Calculated properties

crystal  system  theory  remark  result
amorphous In-Ga-Zn oxide (In:Ga:Zn = 2:1:3)  O atom (neighbours Ga at 1.81 Å (which has 3 O), In at 2.12 Å (6 O), Ga at 2.12 Å (5 O); 5.46 Å from the defect) at an O vacancy holding one H (charge 0; as H on metal; the missing O was bonded to 1 In and 3 Zn; nearest metals Zn at 1.9 Å, Zn at 2.2 Å, In at 2.2 Å, Zn at 2.4 Å and Zn at 3.2 Å)  LAK on r2SCAN geometries  a learned potential made the glass; it may ionize in a larger cell; this form is never the stable one in HSE06  net s spin on the atom (in its PAW sphere) 0.005 electrons; net p spin on the atom (in its PAW sphere) 0.064 electrons
a-InGaZnO4 at a low density of 4.75 g/cm³  O atom (neighbours Ga at 1.87 Å (which has 4 O), In at 2.14 Å (5 O), In at 2.20 Å (4 O); 3.39 Å from the defect) at an O vacancy holding one H (charge 0; as H on metal; the missing O was bonded to 1 In, 1 Ga and 1 Zn; nearest metals Zn at 1.7 Å, Ga at 1.9 Å, In at 2.8 Å, Ga at 3.2 Å and Zn at 3.7 Å)  LAK on r2SCAN geometries  a learned potential made the glass; it may ionize in a larger cell; this form is never the stable one in HSE06  net s spin on the atom (in its PAW sphere) 0.009 electrons; net p spin on the atom (in its PAW sphere) 0.037 electrons
a-GaZnO (Ga:Zn = 1:2)  Ga atom (neighbours O at 1.86, 1.86, 1.87 and 1.89 Å; nearest metal Zn at 3.01 Å; 2.33 Å from the defect) at an O vacancy (charge +1; the missing O was bonded to 2 Ga and 1 Zn; nearest metals Zn at 1.8 Å, Ga at 1.9 Å, Ga at 2.3 Å, Zn at 2.8 Å and Ga at 3.4 Å)  LAK on r2SCAN geometries  a learned potential made the glass; it may ionize in a larger cell; this form is never the stable one in HSE06  net s spin on the atom (in its PAW sphere) 0.003 electrons; net p spin on the atom (in its PAW sphere) -0.001 electrons; net d spin on the atom (in its PAW sphere) 0.001 electrons
a-InZnO (In:Zn = 1:2)  H atom (neighbours Zn at 2.16 Å (which has 5 O); nearest O at 2.24 and 2.46 Å) with the most spin in its sphere at interstitial H (charge 0; as H on metal; nearest metals Zn at 2.2 Å, In at 2.5 Å, In at 2.6 Å, In at 2.9 Å and Zn at 3.0 Å)  HSE06 on r2SCAN geometries  a learned potential made the glass; the structure isn't a minimum in HSE06; this form is never the stable one in HSE06  net s spin on the atom (in its PAW sphere) 0.319 electrons
amorphous In-Ga-Zn oxide (In:Ga:Zn = 1:3:2)  O atom (neighbours Ga at 1.87 Å (which has 3 O), Ga at 1.88 Å (4 O), In at 2.16 Å (5 O); 2.95 Å from the defect) at an O vacancy holding one H (charge 0; as H on metal; the missing O was bonded to 3 Ga; nearest metals Ga at 1.9 Å, Ga at 1.9 Å, Ga at 2.5 Å, Ga at 3.3 Å and Ga at 3.3 Å)  HSE06 on r2SCAN geometries  a learned potential made the glass; this form is never the stable one in HSE06  net s spin on the atom (in its PAW sphere) 0.010 electrons; net p spin on the atom (in its PAW sphere) 0.082 electrons
amorphous In-Ga-Zn-O (In:Ga:Zn = 3:2:1)  Ga atom (neighbours O at 1.80, 1.89 and 1.90 Å; nearest metal Zn at 2.66 Å; 1.83 Å from the defect) with the most spin in its sphere at an O vacancy holding one H (charge 0; as H on metal; the missing O was bonded to 1 Ga and 3 Zn; nearest metals Zn at 1.7 Å, Ga at 1.8 Å, Zn at 2.0 Å, In at 3.2 Å and Ga at 3.5 Å)  HSE06 on r2SCAN geometries  a learned potential made the glass; this form is never the stable one in HSE06  net s spin on the atom (in its PAW sphere) 0.091 electrons; net p spin on the atom (in its PAW sphere) 0.119 electrons; net d spin on the atom (in its PAW sphere) 0.012 electrons
a-InZnO (In:Zn = 2:1)  O atom (neighbours In at 2.12 Å (which has 5 O), In at 2.16 Å (5 O), In at 2.20 Å (4 O), In at 2.30 Å (6 O); 2.41 Å from the defect) at an O vacancy (charge +1; the missing O was bonded to 3 In and 1 Zn; nearest metals In at 1.8 Å, In at 2.2 Å, Zn at 2.2 Å, In at 2.8 Å and In at 3.6 Å)  LAK on r2SCAN geometries  a learned potential made the glass; it may ionize in a larger cell; this form is never the stable one in HSE06  net s spin on the atom (in its PAW sphere) 0.007 electrons; net p spin on the atom (in its PAW sphere) 0.048 electrons
amorphous In-Ga-Zn-O (In:Ga:Zn = 1:3:6)  O atom (neighbours Ga at 1.84 Å (which has 4 O), Ga at 1.84 Å (4 O), Zn at 1.96 Å (3 O); 3.66 Å from the defect) at an O vacancy holding one H (charge 0; as H on metal; the missing O was bonded to 4 Zn; nearest metals Zn at 2.0 Å, Zn at 2.0 Å, Zn at 2.0 Å, Zn at 2.2 Å and Zn at 3.2 Å)  HSE06 on r2SCAN geometries  a learned potential made the glass; it may ionize in a larger cell; this form is never the stable one in HSE06  net s spin on the atom (in its PAW sphere) 0.005 electrons; net p spin on the atom (in its PAW sphere) 0.031 electrons
amorphous In-Ga-Zn oxide (In:Ga:Zn = 1:2:1)  In atom (neighbours O at 2.00, 2.10, 2.16, 2.17 and 2.27 Å; nearest metal Zn at 3.10 Å; 4.78 Å from the defect) at an O vacancy holding one H (charge 0; as H on metal; the missing O was bonded to 1 In and 2 Ga; nearest metals Ga at 1.9 Å, Ga at 1.9 Å, Zn at 3.0 Å, Ga at 3.1 Å and Ga at 3.2 Å)  LAK on r2SCAN geometries  a learned potential made the glass; this form is never the stable one in HSE06  net s spin on the atom (in its PAW sphere) 0.009 electrons; net p spin on the atom (in its PAW sphere) 0.007 electrons; net d spin on the atom (in its PAW sphere) 0.001 electrons
amorphous In-Ga-Zn-O (In:Ga:Zn = 5:1:6)  Zn atom (neighbours O at 1.87, 1.91, 1.94 and 2.07 Å; H at 1.76 Å; nearest metal Zn at 2.79 Å; 1.76 Å from the defect) at interstitial H (charge 0; as H on metal; nearest metals Zn at 1.6 Å, Zn at 1.8 Å, Zn at 2.4 Å, Zn at 3.2 Å and Zn at 3.3 Å)  HSE06 on r2SCAN geometries  a learned potential made the glass; the structure isn't a minimum in HSE06; this form is never the stable one in HSE06  net s spin on the atom (in its PAW sphere) -0.017 electrons; net p spin on the atom (in its PAW sphere) -0.019 electrons; net d spin on the atom (in its PAW sphere) 0.137 electrons
a-GaZnO (Ga:Zn = 5:1)  Ga atom (neighbours O at 1.85, 1.91 and 1.92 Å; nearest metal Zn at 2.86 Å; 1.73 Å from the defect) with the most spin in its sphere at an O vacancy holding two H (charge +1; as H2; the missing O was bonded to 3 Ga; nearest metals Ga at 1.7 Å, Ga at 2.6 Å, Ga at 2.8 Å, Ga at 2.9 Å and Ga at 3.4 Å)  r²SCAN  a learned potential made the glass; this form is never the stable one in HSE06  net s spin on the atom (in its PAW sphere) 0.205 electrons; net p spin on the atom (in its PAW sphere) 0.139 electrons; net d spin on the atom (in its PAW sphere) -0.003 electrons
a-InGaO (In:Ga = 3:1)  In atom (neighbours O at 2.06, 2.11, 2.18, 2.26, 2.31 and 2.57 Å; nearest metal In at 3.08 Å; 4.98 Å from the defect) at an O vacancy (charge +1; the missing O was bonded to 1 In and 2 Ga; nearest metals Ga at 1.7 Å, Ga at 2.2 Å, In at 2.2 Å, In at 3.2 Å and Ga at 3.2 Å)  HSE06 on r2SCAN geometries  a learned potential made the glass; this form is never the stable one in HSE06  net s spin on the atom (in its PAW sphere) 0.004 electrons; net p spin on the atom (in its PAW sphere) 0.002 electrons; net d spin on the atom (in its PAW sphere) 0.000 electrons
a-GaZnO (Ga:Zn = 1:1)  Zn atom (neighbours O at 1.92, 1.92 and 2.00 Å; nearest metal Ga at 2.68 Å; 1.82 Å from the defect) at an O vacancy (charge +1; the missing O was bonded to 1 Ga and 2 Zn; nearest metals Ga at 1.6 Å, Zn at 1.8 Å, Zn at 2.3 Å, Ga at 3.1 Å and Ga at 3.5 Å)  r²SCAN  a learned potential made the glass; this form is never the stable one in HSE06  net s spin on the atom (in its PAW sphere) 0.018 electrons; net p spin on the atom (in its PAW sphere) 0.039 electrons; net d spin on the atom (in its PAW sphere) 0.023 electrons
amorphous In-Ga-Zn-O (In:Ga:Zn = 2:1:1)  Zn atom (neighbours O at 1.92, 1.99, 2.02 and 2.19 Å; nearest metal Zn at 2.88 Å; 1.98 Å from the defect) at an O vacancy (charge +1; the missing O was bonded to 2 In and 2 Zn; nearest metals Zn at 1.9 Å, Zn at 2.0 Å, In at 2.4 Å, In at 2.5 Å and Ga at 3.3 Å)  r²SCAN  a learned potential made the glass; it may ionize in a larger cell; this form is never the stable one in HSE06  net s spin on the atom (in its PAW sphere) 0.015 electrons; net p spin on the atom (in its PAW sphere) 0.011 electrons; net d spin on the atom (in its PAW sphere) 0.006 electrons
amorphous In-Ga oxide (In:Ga = 1:1)  O atom (neighbours Ga at 1.87 Å (which has 4 O), Ga at 1.97 Å (5 O), In at 2.11 Å (3 O); 3.3 Å from the defect) at an O vacancy holding one H (charge 0; as H on metal; the missing O was bonded to 3 Ga; nearest metals Ga at 1.8 Å, In at 2.0 Å, Ga at 2.7 Å, Ga at 3.3 Å and Ga at 3.4 Å)  HSE06 on r2SCAN geometries  a learned potential made the glass; this form is never the stable one in HSE06  net s spin on the atom (in its PAW sphere) 0.003 electrons; net p spin on the atom (in its PAW sphere) 0.053 electrons
amorphous In-Ga-Zn-O (In:Ga:Zn = 1:4:1)  Ga atom (neighbours O at 1.79, 1.85, 1.87 and 2.00 Å; nearest metal Ga at 2.91 Å; 3.93 Å from the defect) at an O vacancy (charge +1; the missing O was bonded to 3 Ga; nearest metals Ga at 1.7 Å, Ga at 1.9 Å, Ga at 2.6 Å, Zn at 3.4 Å and Ga at 3.4 Å)  r²SCAN  a learned potential made the glass; this form is never the stable one in HSE06  net s spin on the atom (in its PAW sphere) -0.001 electrons; net p spin on the atom (in its PAW sphere) -0.002 electrons; net d spin on the atom (in its PAW sphere) 0.002 electrons